Simulation summary

Li4Pt2AlGe [#115] | r2SCAN | real dielectric function ε1(633 nm) -14 | imaginary permittivity ε″ at 633 nm 5.2
Y6Rh5Ir [Cmmm] | r2SCAN | real dielectric function ε1(633 nm) -5.6 | imaginary permittivity ε″ at 633 nm 9.2
SbTe2 [#64] | r2SCAN+rVV10 | real dielectric function ε1(633 nm) -7.8 | imaginary permittivity ε″ at 633 nm 27
Ta2CrRh [#123] | r2SCAN | real dielectric function ε1(633 nm) 2.4 | imaginary permittivity ε″ at 633 nm 27
Ba2BiMnO6 [#225] | r2SCAN+U | real dielectric function ε1(633 nm) 4.7 | imaginary permittivity ε″ at 633 nm 6.5
Sc4MgAgGa2 [#166] | r2SCAN | real dielectric function ε1(633 nm) -0.59 | imaginary permittivity ε″ at 633 nm 20
Pt7In3 [#12] | r2SCAN | real dielectric function ε1(633 nm) -3.1 | imaginary permittivity ε″ at 633 nm 30
Mn2CoB2 [P4/mbm] | r2SCAN | real dielectric function ε1(633 nm) 1.0 | imaginary permittivity ε″ at 633 nm 21
FeAl5 [#51] | r2SCAN | real dielectric function ε1(633 nm) 7.4 | imaginary permittivity ε″ at 633 nm 40
Sc4NiIr2 [R-3m] | r2SCAN | real dielectric function ε1(633 nm) -3.7 | imaginary permittivity ε″ at 633 nm 16
Ba4Cu3Zn [#25] | r2SCAN | real dielectric function ε1(633 nm) -8.1 | imaginary permittivity ε″ at 633 nm 11
Li2La2Si3 [#63] | r2SCAN | real dielectric function ε1(633 nm) 9.2 | imaginary permittivity ε″ at 633 nm 18
Ca2HfTiAs4 [#10] | r2SCAN | real dielectric function ε1(633 nm) 2.4 | imaginary permittivity ε″ at 633 nm 9.8
YZr2Ti2 [P4/mbm] | r2SCAN | real dielectric function ε1(633 nm) 1.0 | imaginary permittivity ε″ at 633 nm 28
RhPt2Cu [#123] | r2SCAN | real dielectric function ε1(633 nm) -19 | imaginary permittivity ε″ at 633 nm 22
SrCu2InS4 [#121] | r2SCAN | real dielectric function ε1(633 nm) 6.9 | imaginary permittivity ε″ at 633 nm 2.8